HfBaAs2O8 (C2/m) by GW (G0W0@HSE06) → calculated band gap 7.26 eV
Cu2BaO2 (I4_1/amd) by MACE-MPA-0 (machine-learned potential) → frequency of the lowest Γ-point optical mode (negative values denote imaginary frequencies) 40.24 cm⁻¹
Zn2Pt3Ta (P4/mmm), cell parameters taken from VPt3Zn2 by PBEsol → density of states within about 0.2 eV of the Fermi energy 0.315 states/eV per atom
SnHgLi2SeTe3 (Cm), uniaxial ε_[010] = +2.4%, ε⊥ = 0 by r2SCAN → strain-induced change in total energy 3.084 meV atom⁻¹, uniaxial stress σ (positive in tension) 1.303 GPa
TiCu2Sr2Se5 (C2/m) by MACE-MPA-0 (machine-learned potential) → bulk modulus 45 GPa
Hg3STe2 (Cc) by PET-MAD-S 1.6 (machine-learned potential) → V/N 32.1 A^3/atom
monoclinic Cu2SiS3 (Cc) by PBEsol → E_form -0.50 eV atom⁻¹
SnRu3CaGe (P-6m2) by PBEsol+DMFT → max. long-lived d moment (PM state) 0.363 μB, highest instantaneous on-site magnetic moment of the d electrons 1.508 μB, effective mass enhancement 1.466
B5N3As2 (Imm2), cell parameters taken from B5N3P2 by rSCAN → 589 nm reflectivity 20.49 %, Im(ñ) at 589 nm 0.073, RI at 193 nm 3.406, Im(ñ) at 193 nm 1.288
Pd2YMg (P4/mmm) by HSE06 → ΘD (elastic) 275.2 K
VCa2AsO7 (Cm), +0.5% [100] uniaxial strain by HSE06 → calculated smallest direct gap 5.405 eV
PdCu2Cr (P4/mmm) by r2SCAN → E_form -0.01 eV atom⁻¹
Sc2LaNO2 (P-3m1) by LDA → V/N 12.3 A^3/atom
Al4InBAs6 (P3m1) by PBEsol → elastic constant C44 33.91 GPa, VRH Poisson's ratio 0.283, empirically estimated Vickers hardness 5.560 GPa, isotropic aggregate VP 5.344 km s⁻¹, transverse wave speed cT in a polycrystalline solid 2.939 km s⁻¹, ΘD (elastic) 347.1 K
Nb2WTiSi4 (Pmm2) by PBEsol → bulk modulus 179 GPa
Pb2ZnSe3 (P-3m1) by r2SCAN+rVV10 (remark: doubtful: the gap is so narrow that the bands may be crossed or inverted) → calculated band gap 0.03 eV
L12 Mg3In (Pm-3m) by vdW-DF → V/N 23.8 A^3/atom
La2S2BrI (Pmm2) by HSE06+D3 → calculated smallest direct gap 3.939 eV
TaNa3Se2Po2 (Fmm2) by HSE06 → calculated band gap 1.33 eV
AgYO (P4/nmm), cell parameters taken from LaAgO by r2SCAN (remark: without LO-TO splitting) → highest-frequency Γ mode without LO–TO splitting 464 cm⁻¹
Ba2LuVO6 (Fm-3m) by PET-OMAD-S (machine-learned potential) (remark: without LO-TO splitting) → highest-frequency Γ mode without LO–TO splitting 721 cm⁻¹
L12 titanium trialuminide, +0.5% [110] uniaxial strain by HSE12s → frequency of the lowest Γ-point optical mode (negative values denote imaginary frequencies) 269.5 cm⁻¹
In4Ni (Pm-3m) by LAK → density of states within about 0.2 eV of the Fermi energy 0.472 states/eV per atom
Zn2Mg2S3Te (Cmmm), cell parameters taken from Mg2Cd2S3Te by PET-OMat-S (machine-learned potential) → frequency of the lowest Γ-point optical mode (negative values denote imaginary frequencies) -135.4 cm⁻¹
AgCs2I (P4/mmm) by HSE06 → cell length a 4.615 Å, c 9.297 Å, density 4.198 g/cc, mean nearest-neighbour distance 3.999 Å
NiIrBa2O6 (Fm-3m), +2% isotropic strain within the (001) plane by r2SCAN → calculated band gap 0.56 eV
Mn2CoSn (F-43m) by SCAN (remark: doubtful: the run may have ended in a false, metastable or unconverged electronic or spin state) → electron spin polarization in an energy window around EF 21.00 %, largest on-site spin moment 3.816 μB
Pd3AgTa6 (Amm2) by PBEsol (remark: doubtful) → density of states within about 0.2 eV of the Fermi energy 0.629 states/eV per atom
2H-molybdenum ditelluride by r2SCAN+rVV10 → frequency of the lowest Γ-point optical mode (negative values denote imaginary frequencies) 23.77 cm⁻¹
Fe3Se (Cmcm) by PBEsol → frequency of the lowest Γ-point optical mode (negative values denote imaginary frequencies) 81.28 cm⁻¹
InAl3P3Bi (P3m1), at 1.5 GPa by GFN1-xTB (tight binding) → V/N 25.3 A^3/atom
SrCa4CdS6 (C2/m) by HISS+SOC (remark: doubtful) → electron band mass 0.43 m₀